Relaxed structures from a DFT study of interstitial Cu at the threading screw (c-type) dislocation in GaN (P63mc)

They can include metastable forms and reference structures, such as a clean host or a free molecule. Learned potentials proposed many of the starting structures, and made any amorphous part.

The defect in the dipole's cell (CuGa336N336, charge -1), relaxed in r2SCAN:
673
Lattice="17.5781 -19.2567 2.5678 20.6375 19.2567 -2.5087 0 0 10.3674" pbc="T T T"
N 16.973 10.519 -1.357
N 15.391 13.277 -1.431
N 23.316 10.565 -1.293
N 24.896 13.341 -1.281
N 20.15 10.537 -1.249
N 18.569 13.285 -1.214
N 21.73 13.319 -1.163
N 20.13 16.074 -0.96
N 23.296 16.096 -0.988
Ga 13.752 8.688 -0.934
Ga 26.509 8.758 -0.853
Ga 15.35 11.438 -0.827
Ga 15.347 5.943 -0.666
Ga 24.92 5.993 -0.652
Ga 16.945 8.692 -0.695
Ga 23.329 8.729 -0.653
Ga 24.92 11.49 -0.716
Ga 20.141 8.707 -0.599
Ga 18.545 11.44 -0.634
Ga 21.733 11.467 -0.596
Ga 16.954 14.176 -0.613
Ga 18.545 5.957 -0.511
Ga 21.737 5.972 -0.505
Ga 20.132 14.204 -0.472
Ga 23.32 14.226 -0.505
Ga 16.957 3.21 -0.329
Ga 20.15 3.221 -0.277
Ga 23.334 3.238 -0.338
Ga 18.524 16.945 -0.264
N 4.245 3.238 -0.243
Ga 21.704 16.965 -0.228
Ga 12.197 0.465 0.024
Ga 15.387 0.469 -0.006
Ga 18.573 0.471 0.004
Ga 21.748 0.48 0.007
N 7.491 3.225 0.062
N 9.26 0.392 0.24
Ga 2.628 2.287 0.242
N 32.863 3.26 0.151
Ga 17.011 -2.279 0.327
Ga 23.385 -2.267 0.36
Ga 5.823 2.285 0.36
Ga 34.479 2.264 0.432
Ga 13.827 -2.275 0.491
N 9.049 5.937 0.498
Ga 26.563 -2.256 0.557
N 31.245 5.984 0.555
Ga 31.281 2.233 0.704
N 10.617 8.681 0.679
Ga 24.978 -5.03 0.754
N 8.947 -3.132 0.791
N 10.737 3.206 0.807
N 29.61 3.226 0.76
N 29.66 8.746 0.782
N 7.43 -5.907 0.939
Ga 12.246 -5.009 0.927
Ga 10.635 -2.234 0.95
Ga 9.047 2.383 0.874
Ga 7.389 5.025 0.874
Ga 32.889 5.044 0.942
N 12.221 5.931 0.963
N 28.071 5.979 0.998
N 13.793 8.676 1.021
Ga 28.143 -5.044 1.131
N 31.412 -3.198 1.065
Ga 8.982 7.766 1.141
N 26.486 8.743 1.101
N 15.395 11.41 1.125
Ga 10.652 -7.75 1.172
N 24.901 11.503 1.239
N 5.814 -3.155 1.326
N 15.374 5.908 1.291
N 24.912 5.953 1.304
N 16.969 8.669 1.259
N 23.319 8.718 1.301
N 18.57 11.425 1.318
N 17.015 14.138 1.337
Ga 29.743 -7.803 1.414
Ga 9.063 -4.971 1.382
Ga 29.718 -2.295 1.398
N 13.801 3.131 1.435
N 26.52 3.163 1.368
Ga 10.581 5.017 1.387
Ga 29.723 5.031 1.405
N 18.557 5.923 1.443
N 21.738 5.939 1.45
N 20.148 8.688 1.354
N 21.732 11.473 1.358
N 23.313 14.255 1.449
Ga 7.475 -7.752 1.524
N 34.568 -3.218 1.456
Ga 12.163 7.774 1.523
N 20.149 14.224 1.483
Ga 31.336 -5.051 1.635
N 28.233 0.337 1.631
N 16.975 3.16 1.628
N 23.343 3.178 1.619
Ga 28.117 7.816 1.594
Ga 13.758 10.518 1.62
N 7.162 -0.365 1.673
N 20.159 3.174 1.679
Ga 26.524 10.575 1.741
N 18.563 16.979 1.694
N 21.721 17.003 1.727
Ga 5.875 -5.021 1.798
N 4.164 -0.386 1.813
N 32.96 -0.445 1.837
Ga 15.349 7.771 1.827
Ga 15.373 13.233 1.796
Ga 7.396 -2.246 1.9
N 1.029 -0.409 1.856
N 36.092 -0.423 1.906
N 15.415 0.394 1.95
N 24.966 0.407 1.929
Ga 28.18 2.283 1.865
Ga 13.753 5.021 1.862
Ga 26.542 5.046 1.851
Ga 24.937 7.808 1.872
Ga 16.955 10.51 1.873
Ga 23.339 10.557 1.937
Ga 24.93 13.323 1.948
N 29.5 -0.381 1.952
N 12.251 0.288 1.979
N 18.59 0.417 1.959
N 21.774 0.422 1.964
Ga 18.55 7.78 1.991
Ga 21.747 7.794 2.008
Ga 20.153 10.525 1.984
Ga 18.57 13.24 2.022
Ga 32.952 -2.355 2.075
Ga 12.23 2.218 2.054
Ga 16.954 5.036 2.093
Ga 23.349 5.053 2.096
Ga 21.741 13.296 2.067
Ga 4.247 -2.275 2.195
N 2.615 2.353 2.199
Ga 20.153 5.045 2.163
Ga 23.323 16.059 2.24
N 15.408 -16.017 2.336
N 18.611 -16.02 2.265
N 17.017 -2.334 2.282
N 20.206 -2.326 2.256
N 23.402 -2.331 2.319
Ga 8.805 0.347 2.317
Ga 15.384 2.287 2.316
Ga 24.961 2.307 2.28
N 5.801 2.381 2.31
Ga 20.138 16.035 2.269
N 13.839 -2.357 2.442
Ga 18.57 2.298 2.395
Ga 21.763 2.305 2.394
N 34.446 2.341 2.396
N 17.004 -13.282 2.531
N 20.209 -13.286 2.522
N 18.613 -5.067 2.488
N 21.805 -5.069 2.523
N 26.62 -2.386 2.534
N 18.608 -10.545 2.621
N 17.014 -7.803 2.646
N 20.21 -7.808 2.619
N 15.421 -5.072 2.597
Ga 31.355 0.37 2.581
Ga 2.598 0.463 2.596
Ga 5.714 0.476 2.593
N 13.808 -13.261 2.716
N 23.419 -13.3 2.693
N 21.811 -10.554 2.686
N 15.412 -10.534 2.716
N 23.405 -7.817 2.744
N 24.993 -5.077 2.71
Ga 17.008 -0.451 2.701
Ga 26.558 -0.464 2.686
Ga 20.186 -0.445 2.698
Ga 23.371 -0.439 2.714
Ga 34.503 0.436 2.662
Ga 37.658 0.451 2.668
Ga 17.015 -16.973 2.818
N 13.817 -7.802 2.821
Ga 13.847 -0.455 2.758
N 8.963 2.273 2.832
N 31.244 2.265 2.78
N 7.418 5.056 2.828
N 25.007 -10.576 2.907
N 12.235 -5.081 2.879
N 10.681 -2.416 2.91
N 32.841 5.067 2.891
N 12.206 -10.519 2.956
N 26.583 -7.851 3.009
Ga 18.617 -3.198 2.979
Ga 21.798 -3.194 3.002
Ga 4.195 3.21 2.985
Ga 18.604 -14.222 3.078
N 10.612 -7.757 3.129
N 28.157 -5.176 3.082
Ga 15.446 -3.204 3.076
Ga 10.717 -0.53 3.114
N 9.028 7.756 3.099
Ga 15.42 -14.223 3.167
Ga 21.787 -14.226 3.155
Ga 17.029 -5.954 3.215
Ga 20.206 -5.953 3.181
Ga 24.98 -3.189 3.154
Ga 17.016 -11.467 3.263
Ga 20.197 -11.469 3.25
Ga 18.613 -8.711 3.268
Ga 21.791 -8.715 3.321
Ga 23.379 -5.957 3.294
N 9.012 -4.981 3.342
N 29.823 -2.708 3.306
Ga 7.372 3.177 3.276
Ga 32.835 3.17 3.319
N 10.626 4.966 3.348
Ga 13.835 -11.45 3.434
Ga 23.376 -11.481 3.402
Ga 15.434 -8.707 3.367
N 29.783 -7.835 3.369
Ga 13.855 -5.963 3.403
Ga 12.304 -3.232 3.378
N 29.654 5.002 3.365
Ga 24.959 -8.74 3.525
N 7.435 -7.743 3.481
N 12.204 7.741 3.481
N 28.075 7.801 3.547
Ga 12.241 -8.69 3.605
Ga 26.522 -6.011 3.574
N 31.415 -5.133 3.581
Ga 28.105 -3.359 3.626
N 13.792 10.512 3.576
Ga 10.655 -11.454 3.738
Ga 10.656 -5.922 3.75
Ga 8.977 5.918 3.723
N 26.491 10.573 3.695
Ga 28.146 -8.735 3.844
N 5.846 -4.973 3.756
N 27.998 2.241 3.83
N 13.798 4.98 3.819
N 26.475 5.035 3.805
Ga 31.288 5.95 3.784
N 15.38 7.754 3.782
N 24.903 7.801 3.825
N 16.971 10.522 3.827
N 15.384 13.282 3.751
Ga 9.065 -8.682 3.936
N 7.429 -2.165 3.858
Ga 29.524 -0.936 3.859
N 18.559 7.771 3.944
Ga 10.572 8.687 3.908
N 20.149 10.54 3.936
N 23.319 10.56 3.89
N 24.897 13.334 3.902
Ga 29.746 -5.998 3.983
Ga 9.079 -3.157 3.995
N 33.079 -2.474 4
N 12.241 2.177 3.998
Ga 10.562 3.134 3.999
Ga 29.692 3.157 4.031
N 16.971 5.007 4.047
N 23.315 5.035 4.048
N 21.734 7.788 3.96
Ga 29.703 8.731 4.009
N 18.558 13.292 3.976
N 21.727 13.319 4.021
N 20.146 5.023 4.116
Ga 7.478 -5.921 4.166
N 4.256 -2.228 4.15
N 24.888 2.275 4.232
Ga 12.154 5.925 4.191
Ga 28.12 5.966 4.212
Ga 13.751 8.689 4.25
N 20.119 16.08 4.224
N 23.292 16.095 4.196
Ga 31.369 -3.313 4.301
N 31.308 -0.401 4.329
N 15.385 2.246 4.27
N 18.563 2.264 4.349
N 21.734 2.273 4.347
Ga 26.524 8.733 4.326
Ga 15.347 11.442 4.355
N 2.642 0.504 4.549
N 5.846 0.537 4.525
Ga 15.347 5.943 4.518
Ga 24.934 5.982 4.532
Ga 16.944 8.694 4.488
Ga 23.335 8.724 4.53
Ga 24.925 11.481 4.466
Ga 5.895 -3.17 4.551
N 26.362 -0.516 4.642
N 34.497 0.483 4.61
N 37.674 0.494 4.623
Ga 26.526 3.245 4.595
Ga 20.142 8.707 4.585
Ga 18.541 11.445 4.553
Ga 21.734 11.466 4.588
Ga 16.937 14.187 4.583
Ga 34.588 -3.341 4.711
N 13.776 -0.504 4.714
N 16.977 -0.488 4.655
N 20.155 -0.484 4.651
N 23.304 -0.486 4.666
Ga 13.744 3.197 4.657
Ga 18.546 5.958 4.672
Ga 21.741 5.971 4.679
Ga 20.127 14.209 4.712
Ga 23.32 14.224 4.678
N 17.002 -16.915 4.777
Ga 27.981 0.489 4.826
Ga 23.338 3.237 4.844
N 18.598 -3.225 4.933
Ga 33.051 -0.732 4.928
Ga 7.502 -0.401 4.911
N 4.242 3.239 4.942
Ga 16.957 3.211 4.855
Ga 20.151 3.222 4.906
Ga 18.507 16.956 4.915
N 18.6 -14.174 5.033
N 15.393 -3.226 5.032
N 21.798 -3.229 4.959
Ga 4.252 -0.447 5.047
Ga 21.698 16.966 4.957
N 15.402 -14.18 5.123
N 21.796 -14.169 5.109
N 20.208 -5.966 5.135
N 24.998 -3.238 5.115
Ga 1.052 -0.46 5.085
Ga 36.087 -0.475 5.137
N 10.462 -0.401 5.095
N 17.003 -11.44 5.216
N 20.204 -11.44 5.203
N 18.607 -8.703 5.221
N 17.005 -5.961 5.169
Ga 12.196 0.464 5.208
Ga 15.386 0.469 5.178
Ga 18.57 0.471 5.188
Ga 21.738 0.481 5.192
Ga 24.877 0.505 5.157
N 7.49 3.227 5.247
N 15.405 -8.696 5.32
N 21.808 -8.711 5.275
N 23.409 -5.977 5.251
N 12.167 -3.197 5.341
N 32.794 3.33 5.299
N 23.404 -11.458 5.356
N 13.803 -11.434 5.386
N 13.797 -5.952 5.359
N 9.259 0.391 5.423
Ga 2.622 2.289 5.425
Ga 18.593 -16.051 5.494
N 25.005 -8.737 5.482
N 26.597 -5.993 5.534
Ga 17.009 -2.28 5.511
Ga 20.195 -2.278 5.484
Ga 23.378 -2.269 5.546
Ga 5.821 2.286 5.544
Ga 15.405 -16.064 5.572
N 12.2 -8.688 5.561
N 28.201 -3.237 5.591
Ga 34.397 2.288 5.617
N 10.608 -11.453 5.695
N 10.591 -5.922 5.709
Ga 18.612 -5.032 5.718
Ga 13.826 -2.277 5.675
Ga 26.549 -2.254 5.745
N 9.05 5.942 5.682
N 31.222 6.023 5.744
Ga 17.006 -13.302 5.76
Ga 20.188 -13.298 5.752
N 28.193 -8.746 5.803
Ga 20.203 -7.789 5.85
Ga 15.428 -5.031 5.828
Ga 21.796 -5.033 5.753
Ga 13.827 -13.299 5.934
Ga 23.371 -13.309 5.921
Ga 15.424 -10.539 5.944
Ga 18.605 -10.544 5.852
Ga 21.789 -10.548 5.916
N 9.021 -8.686 5.892
Ga 17.02 -7.785 5.876
N 29.783 -5.981 5.943
Ga 24.972 -5.032 5.94
Ga 30.791 0.464 5.892
N 10.619 8.694 5.864
Ga 23.386 -7.795 5.974
N 8.947 -3.136 5.974
N 10.736 3.209 5.99
N 29.457 3.407 5.973
N 29.649 8.766 5.966
Ga 24.973 -10.567 6.138
Ga 13.834 -7.781 6.051
N 7.431 -5.914 6.122
Ga 12.245 -5.013 6.111
Ga 10.633 -2.236 6.133
Ga 9.046 2.384 6.058
Ga 7.39 5.028 6.058
Ga 32.894 5.108 6.118
N 12.221 5.937 6.147
Ga 12.238 -10.534 6.182
Ga 26.56 -7.807 6.243
N 31.349 -3.189 6.244
N 28.003 6.057 6.16
N 13.793 8.687 6.205
Ga 28.134 -5.042 6.326
Ga 31.211 2.651 6.296
Ga 8.985 7.773 6.325
N 26.461 8.772 6.279
N 15.391 11.434 6.309
Ga 10.651 -7.758 6.355
N 16.965 8.679 6.442
N 24.89 11.514 6.42
N 5.813 -3.158 6.509
N 26.47 3.193 6.549
N 15.372 5.913 6.474
N 24.891 5.968 6.486
N 20.14 8.699 6.538
N 23.309 8.727 6.483
N 18.557 11.452 6.504
N 21.725 11.479 6.541
N 16.982 14.211 6.533
Ga 29.738 -7.806 6.597
Ga 9.063 -4.975 6.565
N 13.8 3.133 6.619
Ga 10.581 5.02 6.57
Ga 29.646 5.173 6.617
N 18.553 5.928 6.627
N 21.728 5.946 6.633
N 23.307 14.259 6.632
Ga 7.477 -7.76 6.708
N 34.527 -3.204 6.667
Ga 29.674 -2.307 6.655
Ga 12.164 7.78 6.706
N 20.142 14.232 6.664
Ga 31.326 -5.047 6.802
N 28.127 0.367 6.789
N 16.973 3.162 6.812
N 23.326 3.185 6.801
Ga 28.088 7.866 6.779
Ga 13.758 10.531 6.803
N 7.16 -0.367 6.856
N 32.898 -0.43 6.886
N 20.153 3.177 6.862
Ga 26.512 10.594 6.925
N 18.562 16.994 6.867
N 21.716 17.004 6.911
Ga 5.875 -5.024 6.982
N 1.019 -0.407 7.04
N 4.161 -0.387 6.997
N 29.411 -0.353 7.008
Ga 13.752 5.024 7.045
Ga 26.52 5.073 7.038
Ga 15.348 7.777 7.01
Ga 15.365 13.258 6.985
Ga 7.395 -2.248 7.084
N 36.062 -0.405 7.092
N 15.414 0.395 7.133
N 18.588 0.418 7.143
N 21.77 0.425 7.148
N 24.96 0.418 7.119
Ga 28.125 2.334 7.067
Ga 24.926 7.82 7.055
Ga 16.95 10.522 7.057
Ga 23.332 10.564 7.12
Ga 24.924 13.33 7.131
N 12.251 0.29 7.163
Ga 12.229 2.22 7.237
Ga 18.546 7.786 7.175
Ga 21.74 7.802 7.19
Ga 20.142 10.54 7.166
Ga 18.547 13.277 7.203
Ga 21.733 13.301 7.25
Ga 32.892 -2.294 7.273
Ga 16.952 5.038 7.276
Ga 20.148 5.048 7.347
Ga 23.338 5.06 7.278
Ga 4.245 -2.276 7.378
N 20.209 -2.326 7.44
N 2.613 2.353 7.381
Ga 23.319 16.061 7.423
N 15.372 -16.028 7.531
N 18.599 -16.022 7.451
N 17.019 -2.333 7.465
N 23.41 -2.326 7.504
Ga 8.803 0.346 7.499
Ga 15.383 2.288 7.5
Ga 24.941 2.319 7.467
N 5.8 2.38 7.493
Ga 20.128 16.039 7.451
N 13.839 -2.355 7.626
Ga 18.567 2.299 7.579
Ga 21.755 2.308 7.578
N 34.42 2.374 7.577
N 16.999 -13.284 7.714
N 20.208 -13.286 7.706
N 18.617 -5.066 7.671
N 21.812 -5.066 7.708
N 26.642 -2.346 7.725
N 18.609 -10.545 7.805
N 17.017 -7.801 7.828
N 20.213 -7.807 7.803
N 15.423 -5.07 7.78
Ga 34.445 0.443 7.842
Ga 2.594 0.462 7.779
Ga 5.712 0.475 7.776
N 23.421 -13.295 7.878
N 13.812 -13.238 7.887
N 21.813 -10.55 7.87
N 15.415 -10.527 7.897
N 23.412 -7.809 7.929
N 25.008 -5.061 7.895
Ga 13.847 -0.454 7.941
Ga 17.008 -0.45 7.885
Ga 20.185 -0.445 7.882
Ga 23.37 -0.434 7.897
Ga 26.561 -0.436 7.894
Ga 37.644 0.454 7.853
Ga 16.996 -16.972 8.003
N 13.818 -7.798 8.004
N 8.962 2.272 8.015
N 7.419 5.056 8.011
N 25.014 -10.561 8.093
N 12.206 -10.507 8.138
N 12.235 -5.078 8.062
N 10.681 -2.414 8.093
Cu 31.831 0.794 8.075
N 32.878 5.175 8.071
N 26.602 -7.809 8.198
Ga 18.619 -3.197 8.162
Ga 21.805 -3.192 8.186
N 31.183 2.711 8.193
Ga 4.195 3.21 8.168
Ga 15.411 -14.221 8.349
Ga 18.601 -14.222 8.262
Ga 21.787 -14.223 8.339
N 10.611 -7.75 8.312
N 28.207 -5.057 8.285
Ga 15.447 -3.202 8.259
Ga 25.005 -3.175 8.336
Ga 10.716 -0.528 8.297
N 9.03 7.758 8.282
Ga 17.016 -11.466 8.445
Ga 20.199 -11.467 8.434
Ga 17.032 -5.951 8.398
Ga 20.21 -5.951 8.364
Ga 15.437 -8.701 8.549
Ga 18.615 -8.71 8.451
Ga 21.796 -8.711 8.505
Ga 23.392 -5.948 8.478
N 9.01 -4.978 8.526
Ga 7.372 3.177 8.459
N 10.627 4.966 8.532
Ga 23.381 -11.473 8.586
Ga 13.84 -11.432 8.615
N 29.786 -7.808 8.554
Ga 13.857 -5.959 8.586
Ga 12.304 -3.229 8.561
N 29.94 -2.408 8.612
Ga 32.904 3.315 8.579
N 29.594 5.16 8.565
Ga 24.975 -8.718 8.708
N 7.429 -7.734 8.665
N 12.205 7.742 8.664
N 28.051 7.855 8.735
Ga 12.242 -8.68 8.788
Ga 26.564 -5.953 8.754
N 31.418 -5.079 8.757
Ga 28.215 -3.206 8.838
N 13.795 10.512 8.759
Ga 10.65 -11.42 8.925
Ga 10.656 -5.917 8.933
N 5.843 -4.969 8.939
Ga 8.977 5.919 8.906
N 26.482 10.593 8.88
Ga 28.153 -8.72 9.029
N 7.428 -2.164 9.042
Ga 29.892 -0.492 9.034
N 27.984 2.304 9.006
N 13.798 4.981 9.002
N 26.461 5.065 8.995
Ga 31.289 5.991 8.963
N 15.38 7.753 8.965
N 24.895 7.814 9.01
Ga 9.062 -8.667 9.121
N 18.558 7.77 9.128
N 21.731 7.789 9.143
Ga 10.573 8.689 9.091
Ga 29.757 -5.967 9.168
Ga 9.079 -3.154 9.179
N 33.007 -2.248 9.224
N 12.242 2.178 9.181
Ga 10.562 3.134 9.183
Ga 29.633 3.314 9.178
N 16.97 5.007 9.23
N 23.309 5.038 9.232
Ga 29.7 8.749 9.193
N 4.254 -2.228 9.334
N 20.144 5.023 9.3
Ga 7.476 -5.914 9.35
N 24.883 2.283 9.42
Ga 12.155 5.925 9.374
Ga 28.084 6.032 9.412
Ga 31.399 -3.277 9.501
N 15.385 2.247 9.453
N 18.563 2.264 9.533
N 21.733 2.273 9.532
Ga 5.894 -3.168 9.735
N 2.646 0.503 9.731
N 5.847 0.536 9.708
N 16.98 -0.487 9.839
N 20.162 -0.482 9.836
N 23.322 -0.482 9.85
N 34.527 0.495 9.811
N 37.684 0.497 9.806
Ga 13.745 3.198 9.841
Ga 26.516 3.259 9.775
Ga 34.531 -3.232 9.875
N 13.777 -0.503 9.897
N 26.423 -0.491 9.855
N 16.998 -16.911 9.959
Ga 28.077 0.483 10.016
N 31.331 0.494 10.005
N 18.601 -3.222 10.117
N 21.803 -3.226 10.142
Ga 7.503 -0.4 10.095
N 18.603 -14.173 10.216
N 15.395 -3.223 10.215
Ga 32.909 -0.484 10.237
Ga 4.254 -0.447 10.23
N 15.407 -14.166 10.305
N 21.797 -14.169 10.292
N 20.211 -5.964 10.318
N 25.009 -3.232 10.296
Ga 1.056 -0.46 10.267
Ga 36.093 -0.477 10.313
N 10.463 -0.399 10.277
Ga 24.903 0.507 10.336
N 17.008 -11.434 10.399
N 20.206 -11.44 10.387
N 18.61 -8.7 10.404
N 17.008 -5.956 10.351
N 23.413 -5.973 10.434
N 23.406 -11.457 10.539
N 15.411 -8.682 10.503
N 21.811 -8.71 10.459
N 13.799 -5.946 10.543
N 12.168 -3.194 10.524
N 13.818 -11.396 10.569
Ga 15.406 -16.055 10.744
Ga 18.593 -16.05 10.677
N 12.202 -8.673 10.744
N 25.009 -8.733 10.663
N 26.608 -5.983 10.71
Ga 20.199 -2.277 10.667
N 28.234 -3.216 10.78
Ga 17.013 -13.297 10.943
Ga 20.191 -13.297 10.935
N 10.609 -11.414 10.88
N 10.592 -5.915 10.892
Ga 18.615 -5.029 10.901
Ga 21.799 -5.031 10.936
Ga 18.609 -10.541 11.035
N 28.198 -8.742 10.986
Ga 20.206 -7.787 11.033
Ga 15.43 -5.027 11.011
Ga 23.372 -13.308 11.104
Ga 13.86 -13.247 11.128
Ga 15.437 -10.52 11.131
Ga 21.791 -10.547 11.099
N 9.019 -8.669 11.076
Ga 17.025 -7.778 11.06
N 29.799 -5.974 11.125
Ga 13.838 -7.773 11.235
Ga 23.388 -7.794 11.157
Ga 24.975 -10.566 11.319
Ga 12.244 -10.515 11.368
Ga 26.562 -7.805 11.422
